compound; space group; system; method; remark; result
bare TiN(100); -; "Si atom (in C3H9Si; bonded to 3 C, and to N of the surface) of the adsorbed product of the step SiMe3(NMe2) → SiMe3* + NMe2*, coverage 0.86 per nm²"; r2SCAN on r2SCAN+rVV10 geometries; the product may have lower forms; net Bader charge of the silicon atom in the ground state 2.83 e
Cu in place of one Al atom in the top plane of the Al/Sc-terminated Al3Sc(111) surface; -; -; rev-vdW-DF2; -; "Cu height above the topmost atoms of the clean surface -0.49 angstrom; off-centre displacement of the copper atom 0.52 angstrom; closest copper–aluminum contact distance 2.59 angstrom; closest copper–scandium contact distance 2.79 angstrom; Bader charge on Cu -1.02 e; largest shift in a host atom's position 0.10 angstrom"
B2Ir2Zn; I4/mmm, tetragonal; r2SCAN structure; LAK + Boltzmann transport with a constant relaxation time; "the same calculation in r2SCAN missed its lab check on Hall coefficients for a constant mean free path; so anisotropic that a polycrystal's value can lie far from the mean"; "weak-field ordinary Hall coefficient at 295 K with the magnetic field along the a axis 40.0 ×10⁻¹⁰ m³/C; ordinary weak-field Hall coefficient at 295 K with the field along the c axis (negative for electron-like carriers) -2.29 ×10⁻¹⁰ m³/C; direction-averaged ordinary low-field Hall coefficient RH at 295 K (negative for electrons) 25.9 ×10⁻¹⁰ m³/C"
an N vacancy near the interface of Al2O3 on GaN(0001); -; 4.1 Å into the GaN from interface 1, the Ga face, (0001), of GaN against Al2O3, at a site bonded to 4 Ga; r2SCAN; "one site in one model; the same calculation in HSE06 missed its lab check"; "effective correlation energy U_eff at charge state +2 -0.02 eV; effective correlation energy U_eff at charge state +1 2.37 eV; effective correlation energy U_eff at charge state 0 0.16 eV"
OH(a) → H(a) + O(a) on the (211) face of rhodium precovered with oxygen at 7.5 atoms/nm²; -; 1.07 nm² cell; optB88-vdW//rev-vdW-DF2; the same calculation in rev-vdW-DF2 missed its lab check on clean surfaces' barriers; "barrier height from the adsorbed reactant to the transition state 1.29 eV; transition-state energy relative to the separately adsorbed products 0.37 eV; ETS(covered) − ETS(clean), both relative to the gas phase 0.80 eV"
amorphous In-Ga-Zn oxide (In:Ga:Zn = 1:1:4); -; metal with a share of the trapped electrons at an O vacancy (charge 0); r2SCAN ΔSCF; "not checked against measurements; a learned potential made the glass; some sites may ionize in a larger cell"; "mean In 3d core-level binding-energy shift over 6 In sites (relative to the In mean in the defect-free film) -0.34 eV; lowest In 3d binding energy shift among 6 In sites with respect to the In average in the defect-free film -0.82 eV; XPS binding-energy shift of In 3d from the indium average in the defect-free film (highest value among 6 sites where the probed atom is In) 0.22 eV; In 3d binding energy shift scatter (1σ, 6 sites where the selected atom is In) 0.33 eV"
the aqueous cleavage of the Si-O bond of Si(CH3)3-OSi(CH3)3 by water; -; 3 further explicit waters, in pure water, direct path with no adduct; r2SCAN-D4/SMD//B3LYP-D4; this method missed its lab check; "G(reactant complex) − G(separated reactants) at 25 °C 19.0 kJ/mol; free-energy barrier from the separated reactants for forming one Si–O bond and cleaving another Si–O bond with 4 hydrogen transfers at 25 °C 150.0 kJ/mol; relative free energy of the product complex (PC) at 25 °C, with the sum of the isolated reactants set to zero 25.1 kJ/mol"
AlN; -; chlorine-on-nitrogen substitution (ClN), in its lowest form at each charge; DD-r2SCAN; not checked against measurements; "ΔV_rel (q = +2, EF = EV) 11.7 Å3; relaxation volume in charge state +2 with the Fermi level at the conduction band minimum 25.7 Å3; linear strain dependence of the formation energy under in-plane biaxial tension on (001), defect charge +2, Fermi level pinned at the valence band edge -68 meV/%; formation energy strain slope, uniaxial tension ∥ [100], q = +2, EF − E_VBM = 0 -24 meV/%"